Calculated properties

- bare Mo(110) slab, surface Mo atom (bonded to 10 Mo, and to 2 Cl and W of the adsorbate; 0.3 Å above the adsorbate-free surface's top heavy atom; one of 2 alike) beside reacted WCl5 (split into ClW (on Mo) and 4 × Cl (on Mo)), surface coverage 0.89 nm⁻²: PBEsol ΔSCF on r²SCAN+rVV10 geometries (remark: its lab check passed, but had no case like this; other products may be lower) Fermi-referenced Mo 3d5/2 XPS binding energy calibrated to a single measured peak 227.89 eV, Mo 3d5/2 binding energy shift relative to the substrate peak -0.01 eV